Simulation summary

Mo((CH3)3CN)2(N(CH3)2)2 adsorbed on Si-terminated tetragonal MoSi2(112) precovered with 4.8 Cl per nm² (A = 1.65 nm²) was studied in r2SCAN+rVV10//rev-vdW-DF2 (remark: the same calculation in rev-vdW-DF2 missed its lab check on clean surfaces; the surface itself rearranges; the layer rearranges into a higher form than its reference, and a lower one may exist), where its adsorption energy (negative if bound) equals -2.29 eV. Within r2SCAN+rVV10//rev-vdW-DF2, Ti(CH3)Cl3 adsorbed on an aluminum-terminated Al3Ti(110) slab precovered with 10.0 chlorine atoms per nm² (A = 1.4 nm²) (remark: the same calculation in rev-vdW-DF2 missed its lab check on clean surfaces; the surface itself rearranges; an adsorbed state may be short-lived; the layer has a lower arrangement that the search missed; may include a further rebuilding of the surface) is found to have an adsorption energy (negative if bound) of -0.44 eV. Within optB88-vdW//rev-vdW-DF2, (CH3)3CNH2 adsorbed on Mo(110) precovered with 1.1 PhMe per nm² (A = 1.75 nm²) (remark: the same calculation in rev-vdW-DF2 missed its lab check on clean surfaces) is found to have an adsorption energy (negative if bound) of -1.30 eV. RuCp2 adsorbed on fluorinated anatase TiO2(001), with 4.7 terminal F per nm² (adsorbed as the whole molecule, 0.78 per square nanometre) was studied in r2SCAN+rVV10 (remark: not checked against measurements; the real surface's reconstruction is left out), where its adsorption energy (negative if bound) equals -0.85 eV. Within r2SCAN+rVV10//rev-vdW-DF2, ScCp2Cl adsorbed on Al/Sc-terminated Al3Sc(111) precovered with 10.3 H per nm² (2.03 nm² cell) (remark: the same calculation in rev-vdW-DF2 missed its lab check on clean surfaces) is found to have an adsorption energy (negative if bound) of -1.15 eV and a change in adsorption energy from the clean surface (positive if weaker) of 0.26 eV. Within r2SCAN+rVV10, EtSH adsorbed on α-cristobalite SiO2(101) with 4.9 Cl per nm² (adsorbed as the whole molecule, 0.61 per square nanometre) (remark: not checked against measurements) is found to have an adsorption energy (negative if bound) of -0.29 eV. Within RPBE//rev-vdW-DF2, AlI* on Al-terminated D0₂₃ (tI16) ZrAl3(110) (remark: the same calculation in rev-vdW-DF2 missed its lab check) is found to have an adsorption energy (negative if bound) of -1.70 eV and a formation energy (against Al(s), HI(g) and H2(g)) of -1.29 eV. Within HSE06-D3//r2SCAN+rVV10, SiMe3Cl adsorbed on AlN(10-10), with one OH on each top Al and one H on each top N (adsorbed as the whole molecule, 1.08 per square nanometre) (remark: not checked against measurements; the surface is metastable, as it has a lower form) is found to have an adsorption energy (negative if bound) of -0.54 eV. Within optB88-vdW//rev-vdW-DF2, Al(C2H5)3 adsorbed on Al/Ni-terminated NiAl(110) precovered with 2.4 acac per nm² (1.64 nm² cell, acac: acetylacetonate) (remark: the same calculation in rev-vdW-DF2 missed its lab check on clean surfaces) is found to have an adsorption energy (negative if bound) of -0.75 eV. CF4 on an initially clean (110) surface of GaAs (adsorbed as the whole molecule, 0.74 per square nanometre) was studied in HSE06-D3//r2SCAN+rVV10 (remark: the same calculation in r2SCAN+rVV10 missed its lab check), where its adsorption energy (negative if bound) equals -0.18 eV. Within r2SCAN+rVV10//rev-vdW-DF2, the WOCl4 adsorbate on a tetragonal WSi2(112) slab with Si termination and a pre-existing O adlayer of 12.1 atoms nm⁻² (A = 1.24 nm²) (remark: the same calculation in rev-vdW-DF2 missed its lab check on clean surfaces; the surface itself rearranges; it may split as it lands; may include a further rebuilding of the surface) is found to have an adsorption energy (negative if bound) of -1.70 eV. Within optB88-vdW//rev-vdW-DF2, adsorbed CH3OH on Rh(100) (remark: the same calculation in rev-vdW-DF2 missed its lab check) is found to have an adsorption energy (negative if bound) of -0.71 eV and a formation energy (against CH4(g), H2O(g) and H2(g)) of 0.44 eV. RuH2(PF3)4 adsorbed on an aluminum-terminated RuAl(100) slab precovered with 13.6 hydrogen atoms per nm² (A = 1.61 nm²) was studied in r2SCAN+rVV10//rev-vdW-DF2 (remark: the same calculation in rev-vdW-DF2 missed its lab check on clean surfaces; an adsorbed state may be short-lived; it may split as it lands), where its adsorption energy (negative if bound) equals -1.54 eV. Within ωB97M-V//r2SCAN+rVV10, dicobalt hexacarbonyl tert-butylacetylene adsorbed on amorphous HfO2 with 6.7 F per nm² (adsorbed as the whole molecule, 0.84 per square nanometre) (remark: not checked against measurements; one small patch, and a learned potential made the glass; the surface is metastable, as it has a lower form) is found to have an adsorption energy (negative if bound) of -1.47 eV. SiH2I2 adsorbed on Si-terminated CoSi2(111) precovered with 6.3 CH2CHCH2 per nm² (1.12 nm² cell) was studied in optB88-vdW//rev-vdW-DF2 (remark: the same calculation in rev-vdW-DF2 missed its lab check on clean surfaces; the surface itself rearranges; the search may have missed a lower arrangement of the layer), where its adsorption energy (negative if bound) equals -0.67 eV and its change in adsorption energy from the clean surface (positive if weaker) equals -0.04 eV. SiF4 adsorbed on the bare (110) facet of Ta (adsorbed as the whole molecule, 0.81 per square nanometre) was studied in vdW-DF2 (remark: the same calculation in r2SCAN+rVV10 missed its lab check; at best metastable, as a reacted form is lower in r2SCAN+rVV10), where its adsorption energy (negative if bound) equals -0.36 eV. TiF4 adsorbed on Al-terminated γ-TiAl(110) precovered with 6.6 C2H5 per nm² (A = 1.37 nm²) was studied in optB88-vdW//rev-vdW-DF2 (remark: the same calculation in rev-vdW-DF2 missed its lab check on clean surfaces; the surface itself rearranges; the layer rearranges into a higher form than its reference, and a lower one may exist; may include a further rebuilding of the surface), where its adsorption energy (negative if bound) equals -0.20 eV and its change in adsorption energy from the clean surface (positive if weaker) equals 2.45 eV. Within RPBE//rev-vdW-DF2, SiH4 adsorbed on the Si-terminated (111) face of C54-type TiSi2 after preadsorption of 15.4 F atoms per nm² (A = 1.36 nm²) (remark: the same calculation in rev-vdW-DF2 missed its lab check on clean surfaces; the surface itself rearranges; the layer rearranges into a lower form than its reference; the layer has a lower arrangement that the search missed; may include a further rebuilding of the surface) is found to have an adsorption energy (negative if bound) of 0.16 eV. Within r2SCAN+rVV10, HBr adsorbed on bare tetragonal SrTiO3(001) with TiO2 termination (adsorbed as the whole molecule, 0.83 per square nanometre) (remark: not checked against measurements; the real surface's reconstruction is left out; at best metastable, as a reacted form is lower in r2SCAN+rVV10) is found to have an adsorption energy (negative if bound) of -0.38 eV. Within RPBE//rev-vdW-DF2, TaBr5 adsorbed on a silicon-terminated TaSi2(10-12) slab precovered with 7.9 chlorine atoms per nm² (A = 1.53 nm²) (remark: the same calculation in rev-vdW-DF2 missed its lab check on clean surfaces; the surface itself rearranges; the layer rearranges into a lower form than its reference; may include a further rebuilding of the surface) is found to have an adsorption energy (negative if bound) of 0.40 eV. SiH3N(CH3)2 adsorbed on Si-terminated MnP-type RhSi(011) (axes b < a < c) precovered with 3.8 CH2CHCH2 per nm² (1.58 nm² cell) was studied in optB88-vdW//rev-vdW-DF2 (remark: the same calculation in rev-vdW-DF2 missed its lab check on clean surfaces; the layer rearranges into a higher form than its reference, and a lower one may exist; an adsorbed state may be short-lived; it may split as it lands; the layer has a lower arrangement that the search missed), where its adsorption energy (negative if bound) equals -0.82 eV and its change in adsorption energy from the clean surface (positive if weaker) equals 0.88 eV. Within rev-vdW-DF2//r2SCAN+rVV10, InMe3 adsorbed on bare amorphous Al2O3 (adsorbed as the whole molecule, 0.90 per square nanometre) (remark: not checked against measurements; partly dissociated, with a bond stretched by over 18%; one small patch, and a learned potential made the glass; at best metastable, as a reacted form is lower in r2SCAN+rVV10) is found to have an adsorption energy (negative if bound) of -1.61 eV. Within ωB97M-V//r2SCAN+rVV10, CF2 on bare (11-20)-oriented 4H-SiC (adsorbed as the whole molecule, 0.93 per square nanometre) (remark: the same calculation in r2SCAN+rVV10 missed its lab check; at best metastable, as a reacted form is lower in r2SCAN+rVV10) is found to have an adsorption energy (negative if bound) of -2.90 eV. Within HSE06-D3//r2SCAN+rVV10, SF6/GaN(0001) with NH2 and NH3 on the top-layer Ga atoms in a 3:1 ratio (adsorbed as the whole molecule, 0.95 per square nanometre) (remark: not checked against measurements; the slab has an unscreened polarization field) is found to have an adsorption energy (negative if bound) of -0.20 eV.